DFT results

BaCCd$_2$Te [P3m1, No. 156], Sb-for-Te substitution ($\mathrm{Sb_{Te}}$), 1/6 substitution / GGA-PBE / energy of substitution: 1.3 eV
O$_2$PbSn [R3m, No. 160] / GGA-PBE / lattice parameter a: 3.816 Å / lattice constant c: 18.20 Å / mass per unit volume: 7.771 g cm⁻³ / mean nearest-neighbor separation: 2.233 Å / closest atom–atom distance: 2.139 Å